At the r2SCAN level, HfTiV2O8 (hafnium titanium vanadium oxide) [No. 6] (remark: doubtful: it includes the strain energy of another functional's geometry) shows an enthalpy of mixing ΔH_mix from the Pmc21 end members TiVO4 and HfVO4 of -0.864 meV per atom.